[ωB97M-V/C-PCM//B3LYP-D4] Si-H scission by OH⁻ (aq., Si(GeH3)(OH)2-H cluster for SiGe), plus 3 explicit H2O, etchant conc. 1 M, proceeding associatively (remark: this method missed its lab check): activation free energy at 25 °C (largest rise from the reactants or any earlier minimum) = 42.0 kJ mol⁻¹, log10 k (Eyring, per bond, k in s⁻¹, 25 °C, 1 M etchant) = 5.4
[ωB97M-V/SMD//B3LYP-D4] NH3-promoted aqueous-phase hydrolysis of the Si-O linkage in the Si(OH)F2-OSiH3 cluster representing SiO2, 1 M etchant, 3 more waters treated explicitly, associative channel, distinct from the lowest-lying path found (remark: this method missed its lab check): activation free energy at 25 °C (largest rise from the reactants or any earlier minimum) = 66.4 kJ mol⁻¹
[ωB97M-V/C-PCM//B3LYP-D4] aqueous cleavage of the Ge-O bond of Ge(OH)3-OSiH3 (a cluster model of SiGe's oxide) by acetic acid, plus 3 explicit H2O, etchant conc. 1 M, proceeding associatively (remark: this method missed its lab check): activation free energy at 25 °C (largest rise from the reactants or any earlier minimum) = 73.7 kJ mol⁻¹, log10 k (Eyring, per bond, k in s⁻¹, 25 °C, 1 M etchant) = -0.1
[r2SCAN-D4/SMD//B3LYP-D4] aqueous Si(OSiH3)F2-OSiH3 + HF reaction (Si–O cleavage, SiO2 cluster model), 1 M etchant, 4 more waters treated explicitly, associative channel, distinct from the lowest-lying path found (remark: this method missed its lab check): activation free energy at 25 °C (largest rise from the reactants or any earlier minimum) = 45.6 kJ mol⁻¹
[ωB97M-V/C-PCM//B3LYP-D4] aqueous Ge(OH)3-OGe(OH)3 + NH3 reaction (Ge–O cleavage, GeO2 cluster model), plus 3 explicit H2O, etchant conc. 1 M, proceeding associatively (remark: this method missed its lab check): activation free energy at 25 °C (largest rise from the reactants or any earlier minimum) = 57.4 kJ mol⁻¹, log10 k (Eyring, per bond, k in s⁻¹, 25 °C, 1 M etchant) = 2.7
[ωB97M-V/C-PCM//B3LYP-D4] the aqueous cleavage of the Si-O bond of Si(CH3)(OH)2-OSiH3 (a cluster model of a low-k organosilicate) by OH⁻, 3 further explicit waters, etchant at 1 mol/L, associative path (remark: this method missed its lab check): activation free energy at 25 °C (largest rise from the reactants or any earlier minimum) = 57.1 kJ mol⁻¹, log10 k (Eyring, per bond, k in s⁻¹, 25 °C, 1 M etchant) = 2.8
[LC-ωPBE-D3(BJ)/SMD//B3LYP-D4] the aqueous cleavage of the Si-O bond of Si(OH)2-O in the ring Si(OH)2O(SiH2O) (a cluster model of strained SiO2) by F⁻, 3 further explicit waters, etchant at 1 mol/L, associative path (remark: this method missed its lab check): activation free energy at 25 °C (largest rise from the reactants or any earlier minimum) = 31.3 kJ mol⁻¹, log10 k (Eyring, per bond, k in s⁻¹, 25 °C, 1 M etchant) = 7.3
[PBE0-D3(BJ)/SMD//B3LYP-D4] the aqueous cleavage of the Si-O bond of SiF3-OSi(NH2)3 (a cluster model of silicon oxynitride) by F⁻, 3 further explicit waters, etchant at 1 mol/L, an alternative to the lowest path found, associative path (remark: this method missed its lab check; rough, as a constrained structure stands in for a saddle): activation free energy at 25 °C (largest rise from the reactants or any earlier minimum) = 51.0 kJ mol⁻¹
[PBE0-D3(BJ)/SMD//B3LYP-D4] aqueous cleavage of the Si-N bond of Si(OH)3-NH2 (a cluster model of silicon nitride) by acetic acid, plus 3 explicit H2O, etchant conc. 1 M, proceeding associatively (remark: this method missed its lab check; ωB97M-V's Si-N barriers are far below those from measured etch rates): activation free energy at 25 °C (largest rise from the reactants or any earlier minimum) = 32.4 kJ mol⁻¹, log10 k (Eyring, per bond, k in s⁻¹, 25 °C, 1 M etchant) = 7.1
[PBE0-D3(BJ)/SMD//B3LYP-D4] oxidation of the Si-Si bond in the silicon cluster model Si(SiH3)(OH)2-SiH3 by aqueous H2O2/HCl, extra explicit H2O: 3, etchant: 1 M and preassociated, oxidation: multistep (remark: this method missed its lab check): activation free energy at 25 °C (largest rise from the reactants or any earlier minimum) = 72.9 kJ mol⁻¹, common logarithm of the transition-state theory (TST) rate per bond per second with 1 molar pre-associated etchant at 25 °C = 0.0
[ωB97M-V/SMD//B3LYP-D4] the aqueous cleavage of the Si-Si bond of SiH2-SiH2 in the ring SiH2(SiH2)5 (a cluster model of amorphous silicon) by OH⁻, 3 further explicit waters, etchant at 1 mol/L, associative path (remark: this method missed its lab check): activation free energy at 25 °C (largest rise from the reactants or any earlier minimum) = 52.5 kJ mol⁻¹, log10 k (Eyring, per bond, k in s⁻¹, 25 °C, 1 M etchant) = 3.6, log10 k_Eyring (second order, per bond, k in L mol⁻¹ s⁻¹, dilute limit, 25 °C) = 3.6
[PBE0-D3(BJ)/SMD//B3LYP-D4] aqueous cleavage of the Si-O bond of Si(OH)2F-OSi(OH)3 (a cluster model of SiO2) by water (helped by NH4⁺), plus 3 explicit H2O, etchant conc. 1 M, proceeding associatively (remark: this method missed its lab check): activation free energy at 25 °C (largest rise from the reactants or any earlier minimum) = 55.5 kJ mol⁻¹, log10 k (Eyring, per bond, k in s⁻¹, 25 °C, 1 M etchant) = 3.1
[DLPNO-CCSD(T)/CBS//B3LYP-D4 plus ωB97M-V/SMD solvation] the aqueous cleavage of the Si-N bond of Si(NH2)2F-NH2 (a cluster model of silicon nitride) by HF2⁻, 3 further explicit waters, etchant at 1 mol/L, associative path (remark: this method missed its lab check; ωB97M-V's Si-N barriers are far below those from measured etch rates): activation free energy at 25 °C (largest rise from the reactants or any earlier minimum) = 44.7 kJ mol⁻¹, log10 k (Eyring, per bond, k in s⁻¹, 25 °C, 1 M etchant) = 5.0
[ωB97M-V/SMD//B3LYP-D4] the aqueous cleavage of the Si-N bond of Si(NH2)3-NHSi(NH2)3 (a cluster model of silicon nitride) by HF, 3 further explicit waters, etchant at 1 mol/L, an alternative to the lowest path found, associative path (remark: this method missed its lab check; ωB97M-V's Si-N barriers are far below those from measured etch rates): activation free energy at 25 °C (largest rise from the reactants or any earlier minimum) = 62.6 kJ mol⁻¹
[LC-ωPBE-D3(BJ)/SMD//B3LYP-D4] wet-etch step in which aqueous OH⁻ breaks the Si-H bond of the silicon model cluster Si(SiH3)2F-H, plus 3 explicit H2O, etchant conc. 1 M, proceeding associatively (remark: this method missed its lab check): activation free energy at 25 °C (largest rise from the reactants or any earlier minimum) = 51.5 kJ mol⁻¹, log10 k (Eyring, per bond, k in s⁻¹, 25 °C, 1 M etchant) = 3.8
[ωB97M-V/C-PCM//B3LYP-D4] Si-N bond breaking by aqueous N(CH3)4⁺/OH⁻ etchant in the Si nitride model cluster SiF3-N(SiH3)2, microsolvated by 3 additional H2O, c(preassociated etchant) = 1 mol/L, associative path (remark: this method missed its lab check; ωB97M-V's Si-N barriers are far below those from measured etch rates): activation free energy at 25 °C (largest rise from the reactants or any earlier minimum) = 87.9 kJ mol⁻¹, common logarithm of the transition-state theory (TST) rate per bond per second with 1 molar pre-associated etchant at 25 °C = -2.6
[ωB97M-V/C-PCM//B3LYP-D4] aqueous Si(CH3)3-NHSiH3 + HF reaction (Si–N cleavage, SiCN cluster model), plus 3 explicit H2O, etchant conc. 1 M, proceeding associatively (remark: this method missed its lab check; ωB97M-V's Si-N barriers are far below those from measured etch rates): activation free energy at 25 °C (largest rise from the reactants or any earlier minimum) = 65.2 kJ mol⁻¹, log10 k (Eyring, per bond, k in s⁻¹, 25 °C, 1 M etchant) = 1.4
[r2SCAN-D4/SMD//B3LYP-D4] the aqueous cleavage of the In-O bond of In(OH)2(H2O)-OZn(OH)(H2O)2 (a cluster model of an oxide of In, Ga, Zn or Sn, such as IGZO or ITO) by H2O2 (keeping its O-O bond), 3 further explicit waters, etchant at 1 mol/L, a path on which the metal first binds the new group (remark: this method missed its lab check; the metal has fewer neighbors than in many solids, so may react far more easily than its film; the metal may hold too few waters; ωB97M-V's barriers on metals are below measured ones; forms with a further bridge, which can be much lower, were left out): activation free energy at 25 °C (largest rise from the reactants or any earlier minimum) = 44.6 kJ mol⁻¹, log10 k (Eyring, per bond, k in s⁻¹, 25 °C, 1 M etchant) = 5.0
[r2SCAN-D4/SMD//B3LYP-D4] splitting of the Si–O linkage of Si(OSiH3)2(NH2)-OSiH3 (a molecular model of silicon oxynitride) by a molecule of HF in aqueous media, 1 M etchant, 3 more waters treated explicitly, associative channel, distinct from the lowest-lying path found (remark: this method missed its lab check; the vibrations don't confirm a saddle): activation free energy at 25 °C (largest rise from the reactants or any earlier minimum) = 33.2 kJ mol⁻¹
[ωB97M-V/SMD//B3LYP-D4] H3PO4-mediated Ge–O cleavage of Ge(OH)2F-OSiH3 in water (cluster model for the oxide of SiGe), plus 3 explicit H2O, etchant conc. 1 M, proceeding associatively (remark: this method missed its lab check): activation free energy at 25 °C (largest rise from the reactants or any earlier minimum) = 49.5 kJ mol⁻¹, log10 k (Eyring, per bond, k in s⁻¹, 25 °C, 1 M etchant) = 4.1, log10 k_Eyring (second order, per bond, k in L mol⁻¹ s⁻¹, dilute limit, 25 °C) = 4.1
[ωB97M-V/SMD//B3LYP-D4] the aqueous cleavage of the Y-O bond of YF2(H2O)-OY(OH)2(H2O) (a cluster model of Y2O3) by HF with H3O⁺, 3 further explicit waters, etchant at 1 mol/L, its parts already together, a path on which the metal first binds the new group (remark: this method missed its lab check; the metal has fewer neighbors than in many solids, so may react far more easily than its film; the metal may hold too few waters; ωB97M-V's barriers on metals are below measured ones; forms with a further bridge, which can be much lower, were left out): activation free energy at 25 °C (largest rise from the reactants or any earlier minimum) = 42.4 kJ mol⁻¹, common logarithm of the transition-state theory (TST) rate per bond per second with 1 molar pre-associated etchant at 25 °C = 5.4
[ωB97M-V/SMD//B3LYP-D4] H3PO4 attack on SiH2(OH)–OSiH3 (molecular model of hydridosilsesquioxane) in water with cleavage of the Si–O bond, plus 3 explicit H2O, etchant conc. 1 M, proceeding associatively (remark: this method missed its lab check): activation free energy at 25 °C (largest rise from the reactants or any earlier minimum) = 63.6 kJ mol⁻¹, log10 k (Eyring, per bond, k in s⁻¹, 25 °C, 1 M etchant) = 1.6, log10 k_Eyring (second order, per bond, k in L mol⁻¹ s⁻¹, dilute limit, 25 °C) = 1.6
[PBE0-D3(BJ)/SMD//B3LYP-D4] wet-etch reaction in which liquid water breaks the Si-Si bond of silicon modeled as a Si(SiH3)(OH)2-SiH3 cluster, +3 explicit H2O, pure H2O, direct, no adduct (remark: this method missed its lab check): activation free energy at 25 °C (largest rise from the reactants or any earlier minimum) = 82.9 kJ mol⁻¹, log10 of the per-bond transition state theory rate in s⁻¹ at 25 °C in pure H2O = -1.7
[ωB97M-V/SMD//B3LYP-D4] the aqueous cleavage of the Si-H bond of Si(OH)F2-H by HF, 3 further explicit waters, etchant at 1 mol/L, associative path (remark: this method missed its lab check): activation free energy at 25 °C (largest rise from the reactants or any earlier minimum) = 63.7 kJ mol⁻¹, log10 k (Eyring, per bond, k in s⁻¹, 25 °C, 1 M etchant) = 1.6, log10 k_Eyring (second order, per bond, k in L mol⁻¹ s⁻¹, dilute limit, 25 °C) = 1.6
[r2SCAN-D4/SMD//B3LYP-D4] reaction in which the HF2⁻ anion in water splits the Si–N bond of Si(NH2)-NH at one vertex of a Si4(NH)6 cage mimicking silicon nitride (all other vertices bearing H), 1 M etchant, 3 more waters treated explicitly, associative channel, distinct from the lowest-lying path found (remark: this method missed its lab check; ωB97M-V's Si-N barriers are far below those from measured etch rates): activation free energy at 25 °C (largest rise from the reactants or any earlier minimum) = 36.1 kJ mol⁻¹
[DLPNO-CCSD(T)/CBS//B3LYP-D4 plus ωB97M-V/SMD solvation] Si-H bond oxidation by H2O2 in aqueous solution (Si cluster model Si(SiH3)(OH)2-H), 3 additional explicit water molecules, 1 M etchant, stepwise oxidation, alternative to the lowest pathway found (remark: this method missed its lab check): activation free energy at 25 °C (largest rise from the reactants or any earlier minimum) = 123.0 kJ mol⁻¹
[r2SCAN-D4/SMD//B3LYP-D4] the aqueous cleavage of the Si-N bond of Si(NH2)3-NHSi(NH2)3 (a cluster model of silicon nitride) by HF with H3O⁺, 3 further explicit waters, etchant at 1 mol/L, its parts already together, an alternative to the lowest path found, associative path (remark: this method missed its lab check; ωB97M-V's Si-N barriers are far below those from measured etch rates): activation free energy at 25 °C (largest rise from the reactants or any earlier minimum) = 53.8 kJ mol⁻¹
[ωB97M-V/C-PCM//B3LYP-D4] aqueous cleavage of the Si-H bond of Si(OSiH3)(SiH3)(OH)-H (a cluster model of silicon with oxygen) by water, competing associative path, not the lowest found, 3 extra explicit waters, pure water (remark: this method missed its lab check): activation free energy at 25 °C (largest rise from the reactants or any earlier minimum) = 107.4 kJ mol⁻¹
[LC-ωPBE-D3(BJ)/SMD//B3LYP-D4] Si–Si scission by HF2⁻(aq) at SiHF-Si in a Si(100) cluster model (edge site, H-terminated Si10 cage), plus 3 explicit H2O, etchant conc. 1 M, proceeding associatively (remark: this method missed its lab check; B3LYP-D4 and ωB97M-V disagree, so the saddle may be misplaced): activation free energy at 25 °C (largest rise from the reactants or any earlier minimum) = 90.6 kJ mol⁻¹, log10 k (Eyring, per bond, k in s⁻¹, 25 °C, 1 M etchant) = -3.1
[LC-ωPBE-D3(BJ)/SMD//B3LYP-D4] the aqueous cleavage of the Si-O bond of Si(OH)F2-OSiH3 (a cluster model of SiO2) by F⁻, 1 further explicit water, etchant at 1 mol/L, associative path (remark: this method missed its lab check; with so few waters the separated reactants lie too high, so the etchant seems too reactive): activation free energy at 25 °C (largest rise from the reactants or any earlier minimum) = 84.4 kJ mol⁻¹, log10 k (Eyring, per bond, k in s⁻¹, 25 °C, 1 M etchant) = -2.0
[LC-ωPBE-D3(BJ)/SMD//B3LYP-D4] Si–C bond cleavage by aqueous OH⁻ in the low-k organosilicate cluster model SiF3-CH3, no further explicit waters, etchant at 1 mol/L, associative path (remark: this method missed its lab check; with so few waters the separated reactants lie too high, so the etchant seems too reactive): activation free energy at 25 °C (largest rise from the reactants or any earlier minimum) = 156.7 kJ mol⁻¹, log10 k (Eyring, per bond, k in s⁻¹, 25 °C, 1 M etchant) = -14.7
[DLPNO-CCSD(T)/CBS//B3LYP-D4 plus ωB97M-V/SMD solvation] aqueous Si–H oxidation of SiHF2-H with H2O2 as the oxidant, multistep oxidation in 1 M etchant with 3 extra explicit solvent waters (remark: this method missed its lab check): activation free energy at 25 °C (largest rise from the reactants or any earlier minimum) = 88.2 kJ mol⁻¹, log10 k (Eyring, per bond, k in s⁻¹, 25 °C, 1 M etchant) = -2.7